Simulation summary

Formula & Symmetry & Case & Theory & Result \\
\hline
UPt$_{2}$Sn & P6$_{3}$/mmc, hexagonal & under biaxial strain of +2.4% in the (0001) plane & DFT (PBEsol) & density of states N(E) averaged over approximately E$_{F}$ ± 0.2 eV 1.574 states/eV per atom; spin polarization around the Fermi energy 39.48 %; largest on-site spin moment 1.134 μB; E$_{strained}$ − E$_{unstrained}$ 9.858 meV per atom; average in-plane stress (tensile positive) 3.217 GPa \\
La$_{2}$Dy$_{2}$Ge$_{2}$O & I4/mmm, tetragonal & - & DFT (PBEsol) & density of states N(E) averaged over approximately E$_{F}$ ± 0.2 eV 2.173 states/eV per atom; spin polarization around the Fermi energy -68.49 %; largest on-site spin moment 4.569 μB \\
Ru$_{4}$Ni & Immm, orthorhombic & - & DFT (PBEsol) & density of states N(E) averaged over approximately E$_{F}$ ± 0.2 eV 0.970 states/eV per atom \\
Y4CuAuZn2 & Pmm2 & on the lattice of Y4CdAuZn2 & DFT (r2SCAN) & density of states N(E) averaged over approximately E$_{F}$ ± 0.2 eV 0.656 states/eV per atom \\
Cu$_{7}$Cd & Fm-3m, cubic & uniaxial strain ∥ [001]: -0.75% & vdW-DF-cx & density of states N(E) averaged over approximately E$_{F}$ ± 0.2 eV 0.312 states/eV per atom \\
Rh$_{2}$Al$_{3}$ & I4/mmm, tetragonal & - & hybrid DFT (HSE06) & density of states N(E) averaged over approximately E$_{F}$ ± 0.2 eV 0.374 states/eV per atom \\
Hf$_{3}$Pd$_{2}$Sn$_{3}$ & P-62m, hexagonal & - & DFT (PBEsol) & density of states N(E) averaged over approximately E$_{F}$ ± 0.2 eV 0.513 states/eV per atom \\
Co$_{5}$Ni$_{3}$Pt$_{2}$ & Amm2, orthorhombic & sheared by +2.25% between the [010] and [001] axes & DFT (r2SCAN) & density of states N(E) averaged over approximately E$_{F}$ ± 0.2 eV 0.872 states/eV per atom; spin polarization around the Fermi energy -67.97 %; largest on-site spin moment 2.099 μB; E$_{strained}$ − E$_{unstrained}$ 1.285 meV per atom; shearing stress (τ) 1.657 GPa \\
Mn2Al & I4/mmm & +1% biaxial strain in the (110) plane, other dimensions held & hybrid DFT (HSE06) & density of states N(E) averaged over approximately E$_{F}$ ± 0.2 eV 0.790 states/eV per atom; avg. Fermi velocity v$_{F}$ 3.165 10⁵ m/s; E$_{strained}$ − E$_{unstrained}$ 3.257 meV per atom; average in-plane stress (tensile positive) 4.753 GPa \\
Au$_{2}$Al & Immm, orthorhombic & at the lattice parameters of Cd$_{2}$Al & DFT (LDA) & density of states N(E) averaged over approximately E$_{F}$ ± 0.2 eV 0.389 states/eV per atom; avg. Fermi velocity v$_{F}$ 9.641 10⁵ m/s \\
MnNiGe & P6$_{3}$/mmc, hexagonal & - & HISS & density of states N(E) averaged over approximately E$_{F}$ ± 0.2 eV 0.224 states/eV per atom; spin polarization around the Fermi energy 0.53 %; largest on-site spin moment 4.104 μB \\
AuSn & Cmmm, orthorhombic & - & WC & density of states N(E) averaged over approximately E$_{F}$ ± 0.2 eV 0.440 states/eV per atom; avg. Fermi velocity v$_{F}$ 11.73 10⁵ m/s; total energy with respect to the P4/mmm structure 3.83 meV per atom \\
SrScS$_{2}$ & R-3m, rhombohedral & - & hybrid DFT (HSE06) & density of states N(E) averaged over approximately E$_{F}$ ± 0.2 eV 0.355 states/eV per atom; avg. Fermi velocity v$_{F}$ 6.087 10⁵ m/s; VRH shear modulus G 50.89 GPa; Hill Young's modulus E$_{H}$ 125.0 GPa; C11 135.8 GPa; C12 37.23 GPa \\
Hf$_{2}$SnSe$_{4}$Te$_{2}$ & C2/m, monoclinic & - & r2SCAN+rVV10 & density of states N(E) averaged over approximately E$_{F}$ ± 0.2 eV 0.195 states/eV per atom \\
Au2AgCu2Sn2 & C2/m & on the lattice of Au2AgCu2Ga2 & DFT (r2SCAN) & density of states N(E) averaged over approximately E$_{F}$ ± 0.2 eV 0.243 states/eV per atom \\
CrNi5P & P4/mmm & - & OFR2 & density of states N(E) averaged over approximately E$_{F}$ ± 0.2 eV 0.830 states/eV per atom; spin polarization around the Fermi energy 78.38 %; largest on-site spin moment 2.574 μB \\
HfFe$_{4}$Al & F-43m, cubic & spin arrangement: tetrahedral & DFT (LDA) & density of states N(E) averaged over approximately E$_{F}$ ± 0.2 eV 1.322 states/eV per atom; largest on-site spin moment 0.958 μB; energy referenced to the calculation started from parallel spins 98.98 meV per Fe atom \\
Sc2RuPd & Fm-3m & - & DFT (r2SCAN) & density of states N(E) averaged over approximately E$_{F}$ ± 0.2 eV 0.332 states/eV per atom; avg. Fermi velocity v$_{F}$ 5.073 10⁵ m/s; VRH shear modulus G 56.12 GPa; Hill Young's modulus E$_{H}$ 148.6 GPa; C11 215.8 GPa; C12 102.7 GPa \\
Li$_{2}$RhGa & F-43m, cubic & under biaxial strain of +1.2% in the (001) plane & DFT (PBEsol) & density of states N(E) averaged over approximately E$_{F}$ ± 0.2 eV 0.334 states/eV per atom; avg. Fermi velocity v$_{F}$ 7.643 10⁵ m/s; E$_{strained}$ − E$_{unstrained}$ 1.266 meV per atom; average in-plane stress (tensile positive) 1.245 GPa \\
ScAgGa & P-6m2, hexagonal & - & DFT (LDA) & density of states N(E) averaged over approximately E$_{F}$ ± 0.2 eV 0.701 states/eV per atom; avg. Fermi velocity v$_{F}$ 4.463 10⁵ m/s \\
CaPtGe$_{2}$ & R-3m, rhombohedral & at the lattice parameters of BaPtGe$_{2}$ & DFT (r2SCAN) & density of states N(E) averaged over approximately E$_{F}$ ± 0.2 eV 0.309 states/eV per atom; avg. Fermi velocity v$_{F}$ 7.376 10⁵ m/s \\
Sr2IrRhZn4 & Amm2 & on the lattice of Ca2IrRhZn4 & DFT (PBEsol) & density of states N(E) averaged over approximately E$_{F}$ ± 0.2 eV 0.437 states/eV per atom \\
ZrTa$_{2}$Se$_{4}$Te$_{2}$ & P3m1, trigonal & - & r2SCAN-L & density of states N(E) averaged over approximately E$_{F}$ ± 0.2 eV 0.587 states/eV per atom \\
BaIrGe & P4/nmm & - & AM05 & density of states N(E) averaged over approximately E$_{F}$ ± 0.2 eV 0.689 states/eV per atom \\